We ran r²SCAN on an O atom (bonded to 2 Ga and 1 Zn; 3.86 Å from the defect) at interstitial H (charge +1; as a hydroxyl; nearest metals Zn at 2.3 Å, Zn at 2.4 Å, Zn at 2.4 Å, Zn at 2.6 Å and Ga at 3.6 Å) in amorphous Ga-Zn oxide (Ga:Zn = 1:1) (remark: such values missed their lab check; a learned potential made the glass) and found that its ¹⁷O QCC (C_Q) is 5.72 MHz and its electric field gradient asymmetry parameter is 0.65.
When an O atom (bonded to 1 In, 1 Ga and 2 Zn; 3.94 Å from the defect) at interstitial H (charge +1; as a hydroxyl; nearest metals In at 2.4 Å, Zn at 2.4 Å, Zn at 2.5 Å, Zn at 2.6 Å and Zn at 2.7 Å) in amorphous indium gallium zinc oxide with an atomic ratio of In:Ga:Zn = 2:1:3 is calculated with HSE06 on r2SCAN geometries (remark: such values missed their lab check; a learned potential made the glass), the ¹⁷O QCC (C_Q) is 1.24 MHz.
When an O atom (bonded to 4 In; 3.38 Å from the defect) at interstitial H (charge +1; as a hydroxyl; nearest metals In at 2.3 Å, In at 2.6 Å, In at 2.7 Å, In at 2.7 Å and Ga at 3.0 Å) in amorphous In-Ga oxide (In:Ga = 2:1) is calculated with HSE06 on r2SCAN geometries (remark: such values missed their lab check; a learned potential made the glass), the ¹⁷O QCC (C_Q) is 2.03 MHz.
When an O atom (bonded to 1 In, 2 Ga and 1 Zn at 1.89 to 2.16 Å) in amorphous indium gallium zinc oxide with an atomic ratio of In:Ga:Zn = 1:2:1 (defect-free, melt-quenched sample 7) is calculated with HSE06 on r2SCAN geometries (remark: such values missed their lab check; a learned potential made the glass), the ¹⁷O QCC (C_Q) is 2.50 MHz.